crystal & system & method & quadrupolar coupling constant C$_Q$ for nitrogen-14 [MHz] & spin density integrated over the atom's Voronoi cell [electrons] \\
\hline
sinoite (Si$_2$N$_2$O) & point defect Co$_{\mathrm{Si}}$, charge +1, spin 3, about C1 symmetry, nucleus: N with 2 Si at 1.72 to 1.73 Å and 1 Co at 1.80 Å, 1.8 Å from the atom with the most spin & r²SCAN on HSE06 geometries & -0.51 & 0.466 \\